* Ga-Zn-O in the amorphous phase (Ga:Zn at. ratio 1:5), O atom (bonded to 4 Zn at 1.94 to 2.06 Å), defect-free quenched configuration #6: HSE06 on r²SCAN geometries (remark: such values missed their lab check; a learned potential made the glass) ¹⁷O QCC (C_Q) 2.59 MHz
* gas-phase ion-pair formation e⁻ + Ga(SiMe3)Cl2 → GaCl2⁻ + SiMe3⁺ + e⁻: CCSD(T)//ωB97X-D3(BJ) (remark: not checked against measurements) thermodynamic threshold (T = 0 K) 6.35 eV
* O-deficient antipolar orthorhombic (Pbca) Hf$_{0.75}$Zr$_{0.25}$O$_2$ with 6.25% of the O sites vacant, uncompensated, relaxed lattice parameters and positions (zero stress), one Hf$_{24}$Zr$_8$O$_{60}$ SQS, no configurational averaging: HSE06 on r²SCAN+rVV10 geometries (remark: not checked against measurements) highest occupied energy level vs. that of the polar Pca2_1 polymorph, aligned on the anions 0.04 eV, lowest unoccupied level relative to that of the polar Pca21 phase, aligned at the anions 0.17 eV
* the reaction N2H4* → NH2NH* + H* on Ru(10-15) precovered with 1.2 chd per nm², 1.69 nm² cell, chd: 1,3-cyclohexadiene: optB88-vdW//rev-vdW-DF2 (remark: not checked against measurements) reaction energy E$_{rxn}$, non-interacting separate adsorbates -0.73 eV
* α-cristobalite SiO$_2$(101) with a single-silanol density of 4.9 nm⁻², reaction O-H* + O-SiH3* → (O)2SiH2* + H2 (later ligand exchange; following O-H* + SiH3(NiPr2) → O-SiH3* + HNiPr2; the grafted Si is bonded to one O of the surface), simulation cell of area 1.63 nm²: HSE06-D3(BJ)//r²SCAN+rVV10 (remark: not checked against measurements) E(separated products) − E(initial state) -0.52 eV, energy of reaction to the adsorbed products, without desorption -0.60 eV, energy of desorption of the volatile reaction product 0.07 eV
* the transition state of the gas-phase abstraction Rh(EtCp)(CO)2 + O → Rh(cyclo[C(CHCH3)CHCHCHCH])(CO)2 + OH, triplet path: ωB97X-D3(BJ) breaking C–H bond length 1.29 Å, MBO of the breaking C–H bond 0.55, interatomic distance R(O-H) of the incipient bond 1.23 Å, BO_Mayer(O–H) of the forming bond 0.44
* reaction H$_2$O* → OH* + H* on Rh(111) precovered with 1.3 hfac per nm², 1.57 nm² cell, hfac: hexafluoroacetylacetonate: rev-vdW-DF2 d(O–H) at the transition state for the bond being cleaved 1.59 Å, absolute value of the transition-state imaginary frequency, frozen slab 711 1/cm, net Bader charge of the adsorbate at the transition state -0.25 e, ZPE(TS) − ZPE(reactant state) -0.23 eV
* C_Si defect near the polar-face SiO$_2$/4H-SiC interface, 5.2 Å inside the a-SiO$_2$ layer, measured from interface 2 with the C-face (000-1) of 4H-SiC, site bonded to 4 O atoms: HSE06 (remark: one site in one model; this method missed its lab check) A$_{iso}$(C-13) at the site of maximum spin density, q = -1 531.9 MHz